At the DFT-HSE06 level, O-site N in α-quartz silicon dioxide (charge +1, spin 1, about C1 symmetry, nucleus: O with 2 Si at 1.58 to 1.63 Å, 2.66 Å from the atom with the most spin) (remark: HSE06, which gave the structure, may spread the hole too far) shows a p-projected spin magnetization within the atom's PAW sphere of 0.025 electrons.